Calculated properties

Pb$_{3}$ZnSeTe$_{3}$ (space group No. 6) by MACE-MPA-0 (machine-learned potential) → bulk modulus 29 GPa
Mg$_{3}$ScS$_{4}$ (space group No. 65) by r2SCAN+rVV10 → volume 17.6 Å³/atom